{"compound": "orthorhombic CrGeAsO", "space_group": "#26", "method": "r²SCAN", "remark": "has imaginary modes", "most imaginary phonon frequency [cm-1]": -189, "frequency of the highest phonon mode [cm-1]": 556}
{"compound": "monoclinic thallium cobalt fluoride (TlCoF5)", "space_group": "#15", "method": "r2SCAN+U", "remark": "has imaginary modes", "most imaginary phonon frequency [cm-1]": -22, "frequency of the highest phonon mode [cm-1]": 580, "ω_LO,max at Γ [cm-1]": 580}
{"compound": "monoclinic K2VF5·H2O", "space_group": "#15", "method": "r2SCAN+U", "remark": "has imaginary modes", "most imaginary phonon frequency [cm-1]": -38, "frequency of the highest phonon mode [cm-1]": 3426, "ω_LO,max at Γ [cm-1]": 3426}
{"compound": "orthorhombic rubidium uranium fluoride (Rb2UF8)", "space_group": "#44", "method": "r²SCAN", "remark": "has imaginary modes", "most imaginary phonon frequency [cm-1]": -37, "frequency of the highest phonon mode [cm-1]": 580}